Calculated properties

MACE-MPA-0 (machine-learned potential) run on In3Al2N2Sb3 [R3m] finished: Hill-averaged shear modulus GH = 15.94 GPa, modulus of elasticity (Hill average) = 43.69 GPa, elastic constant C11 = 72.57 GPa, elastic constant C12 = 42.82 GPa, elastic constant C13 = 45.68 GPa, elastic constant C33 = 100.2 GPa
MACE-MPA-0 (machine-learned potential) run on Mg3Cd3Zn2O8 (magnesium cadmium zinc oxide) [P4mm, tetragonal] finished: Hill-averaged shear modulus GH = 54.61 GPa, modulus of elasticity (Hill average) = 144.5 GPa, elastic constant C11 = 229.2 GPa, elastic constant C12 = 84.95 GPa, elastic constant C13 = 105.7 GPa, elastic constant C33 = 177.3 GPa